Within MACE-MPA-0 (machine-learned potential), YScTa2O8 [C2] (+1% biaxial strain in the (001) plane) is found to have a total energy per atom referenced to zero strain of 1.547 meV atom⁻¹ and an average of the two in-plane principal stresses (tension taken as positive) of 2.011 GPa.

Within MACE-MPA-0 (machine-learned potential), ScGaAl₂P₄ [P4/mmm, no. 123] ((001) biaxial strain, ε = +1%) is found to have a total energy per atom referenced to zero strain of 2.267 meV atom⁻¹ and an average of the two in-plane principal stresses (tension taken as positive) of 2.051 GPa.

Ti2Al3C4 [P63/mmc] (-0.5% biaxial strain in the (11-20) plane) was studied in PET-MAD-S 1.6 (machine-learned potential), where its total energy per atom referenced to zero strain equals 0.591 meV atom⁻¹ and its average of the two in-plane principal stresses (tension taken as positive) equals -1.813 GPa.

Ga₂AlAsSb₂ [Imm2, no. 44] ((001) biaxial strain, ε = -3%) was studied in PET-MAD-S 1.6 (machine-learned potential), where its total energy per atom referenced to zero strain equals 13.75 meV atom⁻¹ and its average of the two in-plane principal stresses (tension taken as positive) equals -2.850 GPa.

ordered Hf₀.₂₅Ti₀.₇₅Si [P2₁/m, no. 11] ([100] axis strained by -2.25%, remaining dimensions unchanged) was studied in MACE-MPA-0 (machine-learned potential), where its total energy per atom referenced to zero strain equals 7.411 meV atom⁻¹ and its σ (uniaxial, tension positive) equals -7.009 GPa.

MnFe₂ [Fmmm, no. 69] (shear strain of +1.5% between the [001] and [100] directions) was studied in SevenNet-0 (machine-learned potential) (remark: doubtful: it relaxed to a cell whose proportions differ from the given one's by over 8%), where its total energy per atom referenced to zero strain equals 0.853 meV atom⁻¹ and its τ_shear equals 1.663 GPa.

Ti₂Mo₅CrN₈ [P3m1, no. 156] (under biaxial strain of +3% in the (0001) plane, other dimensions fixed) was studied in PET-OMat-S (machine-learned potential), where its total energy per atom referenced to zero strain equals 34.30 meV atom⁻¹ and its average of the two in-plane principal stresses (tension taken as positive) equals 17.25 GPa.

Within MACE-MPA-0 (machine-learned potential), LaRu₃Si₂ [P6/mmm, no. 191] ((0001) biaxial strain, ε = -0.8%) is found to have a total energy per atom referenced to zero strain of 1.023 meV atom⁻¹ and an average of the two in-plane principal stresses (tension taken as positive) of -1.190 GPa.

Within PET-MAD-S 1.6 (machine-learned potential), Na4BrCl3 [Pm-3m] (+1.5% biaxial strain in the (001) plane) is found to have a total energy per atom referenced to zero strain of 1.937 meV atom⁻¹ and an average of the two in-plane principal stresses (tension taken as positive) of 0.849 GPa.

Within PET-OMat-S (machine-learned potential), ordered Sn₀.₇₅Ge₀.₂₅O₂ [C2/m, no. 12] (under biaxial strain of +4.5% in the (010) plane, other dimensions fixed) is found to have a total energy per atom referenced to zero strain of 43.79 meV atom⁻¹ and an average of the two in-plane principal stresses (tension taken as positive) of 11.26 GPa.

ordered Ga₀.₅Al₀.₅As [P3m1, no. 156] ((0001) biaxial strain, ε = -2.4%) was studied in GFN1-xTB (tight binding), where its total energy per atom referenced to zero strain equals 11.73 meV atom⁻¹ and its average of the two in-plane principal stresses (tension taken as positive) equals -3.559 GPa.

Ti3Nb2N5 [Immm] (+2% biaxial strain in the (001) plane) was studied in PET-MAD-S 1.6 (machine-learned potential), where its total energy per atom referenced to zero strain equals 10.87 meV atom⁻¹ and its average of the two in-plane principal stresses (tension taken as positive) equals 8.439 GPa.

SnGeSi₄ [Imm2, no. 44] ((001) biaxial strain, ε = -2.25%) was studied in LDA, where its total energy per atom referenced to zero strain equals 10.47 meV atom⁻¹ and its average of the two in-plane principal stresses (tension taken as positive) equals -3.449 GPa.

AgCu4 [C2/m] (+2% biaxial strain in the (100) plane, other dimensions held) was studied in MACE-MPA-0 (machine-learned potential), where its total energy per atom referenced to zero strain equals 8.313 meV atom⁻¹ and its average of the two in-plane principal stresses (tension taken as positive) equals 4.724 GPa.

ordered Sn₀.₅Ge₀.₅O₂ [Cmmm, no. 65] (-1.5% uniaxial deformation along [001]) was studied in PET-MAD-S 1.6 (machine-learned potential), where its total energy per atom referenced to zero strain equals 2.686 meV atom⁻¹ and its σ (uniaxial, tension positive) equals -5.467 GPa.

Within PBEsol, ordered CuIn₀.₇₅Al₀.₂₅O₂ [C2/m, no. 12] ((001) biaxial strain, ε = +0.75%) is found to have a total energy per atom referenced to zero strain of 1.000 meV atom⁻¹ and an average of the two in-plane principal stresses (tension taken as positive) of 1.869 GPa.

RuIr [P-6m2, no. 187] ((10-10) biaxial strain, ε = +0.5%) was studied in PET-OMat-S (machine-learned potential), where its total energy per atom referenced to zero strain equals 1.377 meV atom⁻¹ and its average of the two in-plane principal stresses (tension taken as positive) equals 3.055 GPa.

stannite-type silver zinc tin sulfide ((110) biaxial strain, ε = +1.5%) was studied in optB88-vdW, where its total energy per atom referenced to zero strain equals 3.180 meV atom⁻¹ and its average of the two in-plane principal stresses (tension taken as positive) equals 1.404 GPa.

Within PET-OMAD-S (machine-learned potential), RhPtCo₃Al₁₀ [Pm, no. 6] ((001) biaxial strain, ε = +0.75%) is found to have a total energy per atom referenced to zero strain of 1.290 meV atom⁻¹ and an average of the two in-plane principal stresses (tension taken as positive) of 1.730 GPa.

Within SevenNet-0 (machine-learned potential), lutetium fluoride [P-3m1, no. 164] (-2.4% uniaxial deformation along [0001]) is found to have a total energy per atom referenced to zero strain of 8.103 meV atom⁻¹ and a σ (uniaxial, tension positive) of -8.174 GPa.

Ti₃Pt₂NiGe₃ [I-4m2, no. 119] ((001) biaxial strain, ε = +2.4%) was studied in PET-OMat-S (machine-learned potential), where its total energy per atom referenced to zero strain equals 11.46 meV atom⁻¹ and its average of the two in-plane principal stresses (tension taken as positive) equals 4.437 GPa.

Within PBEsol, ordered Hf₀.₅Zr₀.₅O₂ [P-4m2, no. 115] ((001) biaxial strain, ε = -2.25%) is found to have a total energy per atom referenced to zero strain of 21.74 meV atom⁻¹ and an average of the two in-plane principal stresses (tension taken as positive) of -14.20 GPa.

ordered Ga₀.₅Al₀.₅P [P-4m2, no. 115] ((001) biaxial strain, ε = -0.5%) was studied in SevenNet-l3i5 (machine-learned potential), where its total energy per atom referenced to zero strain equals 0.351 meV atom⁻¹ and its average of the two in-plane principal stresses (tension taken as positive) equals -0.544 GPa.

RbKSn₂O₃ [R-3m, no. 166] (under biaxial strain of +1% in the (0001) plane, other dimensions fixed) was studied in PBE, where its total energy per atom referenced to zero strain equals 1.346 meV atom⁻¹ and its average of the two in-plane principal stresses (tension taken as positive) equals 0.881 GPa.

Within EAM (force field), Ag₃Pt [Pm-3m, no. 221] (under biaxial strain of +2.25% in the (001) plane, other dimensions fixed) is found to have a total energy per atom referenced to zero strain of 13.20 meV atom⁻¹ and an average of the two in-plane principal stresses (tension taken as positive) of 5.383 GPa.

Within PBEsol, ScAlO3 [R3] (-0.5% biaxial strain in the (0001) plane) is found to have a total energy per atom referenced to zero strain of 0.747 meV atom⁻¹ and an average of the two in-plane principal stresses (tension taken as positive) of -2.240 GPa.

Fe₂CoNi₃B₆ [Amm2, no. 38] ((010) biaxial strain, ε = -2.25%) was studied in SevenNet-l3i5 (machine-learned potential), where its total energy per atom referenced to zero strain equals 9.483 meV atom⁻¹ and its average of the two in-plane principal stresses (tension taken as positive) equals -8.767 GPa.

CsTlTiF₆ [P3m1, no. 156] ([11-20] axis strained by -3%, remaining dimensions unchanged) was studied in PET-OMat-S (machine-learned potential), where its total energy per atom referenced to zero strain equals 1.765 meV atom⁻¹ and its σ (uniaxial, tension positive) equals -0.962 GPa.

Within MACE-MPA-0 (machine-learned potential), ordered Ge₂.₅Si₁.₅C [R3m, no. 160] ((0001) biaxial strain, ε = +3%) is found to have a total energy per atom referenced to zero strain of 15.30 meV atom⁻¹ and an average of the two in-plane principal stresses (tension taken as positive) of 4.481 GPa.

Within PBEsol, BaPbO3 [Imma] (+0.5% uniaxial strain along [100]) is found to have a total energy per atom referenced to zero strain of 0.137 meV atom⁻¹ and a σ (uniaxial, tension positive) of 0.769 GPa.

Within LDA, wurtzite mercury telluride [P6₃mc, no. 186] ((11-20) biaxial strain, ε = +1.5%) is found to have a total energy per atom referenced to zero strain of 3.069 meV atom⁻¹ and an average of the two in-plane principal stresses (tension taken as positive) of 1.011 GPa.

Within PET-OMAD-S (machine-learned potential), Ta₃W₂Cr₃N₄ [P4mm, no. 99] ((001) biaxial strain, ε = +1.2%) is found to have a total energy per atom referenced to zero strain of 7.077 meV atom⁻¹ and an average of the two in-plane principal stresses (tension taken as positive) of 8.252 GPa.